First-principles data

Crystal	System	Method	Remark	Minimum C-Ir distance between adsorbate C and surface Ir [Å]
dicobalt hexacarbonyl tert-butylacetylene adsorbed on bare Ir(111)	undissociated, 0.63 molecules/nm²	vdW-DF2	at best metastable, as a reacted form is lower in r2SCAN+rVV10	2.11